Computed values

Cd₃MgS₃Te (Pmn2₁, #31) / GGA-PBEsol / εs 9.4
Li2InAlS4 (I-4) / r²SCAN / εs 7.1
ZnMg₄O₅ (Immm, #71) / GGA-PBEsol / εs 12.2
SnHfCd₂O₆ (R3, #146) / r²SCAN / εs 19.7